{"formula": "orthopyroxene MgMnSi2O6", "xc": "r2SCAN+U", "volume per atom [Å³ per atom]": 10.8}
{"formula": "VFe5Ni6", "sg": "C2/m", "xc": "r2SCAN meta-GGA", "formation energy per atom [eV per atom]": -0.11}